Simulation summary

With r²SCAN+U, we obtain for MnCoLaSr2O7 (space group Cm, No. 8) a volume of 12 Å³/atom.
Calculations on HfFe2Ge (space group Fm-3m, No. 225) with r2SCAN meta-GGA yield a volume of 13 Å³/atom.
With r²SCAN+rVV10, we obtain for Mo6AgSe6 (space group C2/m, No. 12) a volume of 22 Å³/atom.
Calculations on CsAgH2I4 (space group I222) with r²SCAN+rVV10 yield a volume of 35 Å³/atom.
Calculations on Al9Ag4Sr (space group I4/mcm, No. 140) with r2SCAN meta-GGA yield a volume of 18 Å³/atom.
With r2SCAN meta-GGA, we obtain for Al9Y2Sr (space group R-3m, No. 166) a volume of 20 Å³/atom.
With r²SCAN+rVV10, we obtain for ReF7 (space group P-1) a volume of 13 Å³/atom.
Calculations on CoEr5Sb2 (space group Pnma, No. 62) with r²SCAN+rVV10 yield a volume of 25 Å³/atom.
With r2SCAN meta-GGA, we obtain for LaSiB (space group P-6m2, No. 187) a volume of 17 Å³/atom.
With r²SCAN+rVV10, we obtain for Sn2TeI2 (space group R-3m) a volume of 37 Å³/atom.
With r2SCAN meta-GGA, we obtain for Np2CsF8 (space group C2/m, No. 12) a volume of 17 Å³/atom.
Calculations on Mg4SrSi2 (space group P42/mnm, No. 136) with r2SCAN meta-GGA yield a volume of 23 Å³/atom.
Calculations on SnRuCa4 (space group C2/c, No. 15) with r2SCAN meta-GGA yield a volume of 29 Å³/atom.
With r2SCAN meta-GGA, we obtain for Al8Cr4Sm (space group I4/mmm, No. 139) a volume of 16 Å³/atom.
Calculations on Zr3GeN2 (space group P63/mmc) with r2SCAN meta-GGA yield a volume of 14 Å³/atom.
With r2SCAN meta-GGA, we obtain for Co2TmB2C (space group I4/mmm, No. 139) a volume of 10 Å³/atom.
With r2SCAN meta-GGA, we obtain for InNi2Tb2 (space group P4/mbm, No. 127) a volume of 20 Å³/atom.
With r²SCAN+rVV10, we obtain for C14H11ClN2O (space group P-1) a volume of 10 Å³/atom.
Calculations on Na2GeSe3 (space group P21/c) with r²SCAN+rVV10 yield a volume of 26 Å³/atom.
Calculations on SnIn4LaS8 (space group R3m, No. 160) with r²SCAN+rVV10 yield a volume of 26 Å³/atom.
With r²SCAN+rVV10, we obtain for KRb5I6 (space group C2/m, No. 12) a volume of 48 Å³/atom.
With r2SCAN meta-GGA, we obtain for Ru4NiHf5 (space group P4/mmm, No. 123) a volume of 17 Å³/atom.
Calculations on FeYB2 (space group Pnma, No. 62) with r2SCAN meta-GGA yield a volume of 12 Å³/atom.
With r2SCAN meta-GGA, we obtain for CuY4Se2S (space group P2/m, No. 10) a volume of 23 Å³/atom.
With r2SCAN meta-GGA, we obtain for Rb4IrF10 (space group I4/m) a volume of 19 Å³/atom.
Calculations on CoMnNpP2 (space group I-4m2, No. 119) with r2SCAN meta-GGA yield a volume of 15 Å³/atom.
Calculations on Ga7Co5Y (space group Imm2, No. 44) with r2SCAN meta-GGA yield a volume of 14 Å³/atom.
Calculations on ZnCu2Y3 (space group P-3m1, No. 164) with r2SCAN meta-GGA yield a volume of 21 Å³/atom.
Calculations on MgSrBaTe3 (space group Pnma, No. 62) with r²SCAN+rVV10 yield a volume of 35 Å³/atom.
With r²SCAN+U, we obtain for TiYSi2O7 (space group C2, No. 5) a volume of 12 Å³/atom.
With r²SCAN+U, we obtain for FeNa3Te2O9 (space group C2/m, No. 12) a volume of 12 Å³/atom.
Calculations on SrZnBiH (space group P3m1) with r2SCAN meta-GGA yield a volume of 23 Å³/atom.